First-principles data

rVV10 predicts that Sr2InBi5 in I4/mmm (relaxed from Fmmm) has a formation energy of -0.4 eV/atom. r2SCAN gives FeCo5Cd2 in I4/mmm a formation energy of 0.1 eV/atom. MACE-MPA-0 (machine-learned potential) predicts that CoNiAs in F-43m has a formation energy of -0.2 eV/atom. RPA@r²SCAN predicts that Nb4N3 in R-3m has a formation energy of -0.9 eV/atom. PET-OMat-S (machine-learned potential) predicts that LuAgS2 in I4_1md has a formation energy of -1.3 eV/atom. LDA predicts that K3AsS4 in I-43m has a formation energy of -1.0 eV/atom. r²SCAN-L predicts that Sr2AuZn in P2_1/m (remark: doubtful: it includes the strain energy of another functional's geometry) has a formation energy of -0.5 eV/atom. PBEsol gives NaFe2BiO6 in R3 (FM spin arrangement) a formation energy of -1.3 eV/atom. PBEsol predicts that PbSnZn2Te4 in R3m has a formation energy of -0.2 eV/atom. RPA@r²SCAN gives CaNiSi2 in Cmcm a formation energy of -0.5 eV/atom. SevenNet-0+D3(BJ) (machine-learned potential) gives C6H14Cl4CoP2 in P2_1/c a formation energy of -0.4 eV/atom. rSCAN predicts that BaRuO3 in P21/m has a formation energy of -1.9 eV/atom. PBEsol gives PdAu3Sb6 in P3m1 a formation energy of -0.1 eV/atom. r2SCAN gives NbMo3 in P21/m a formation energy of 0.3 eV/atom. PBEsol predicts that AlB4P3As2 in R3m has a formation energy of -0.2 eV/atom. AM05 gives Mo6IrRh in Pm-3 a formation energy of -0.1 eV/atom.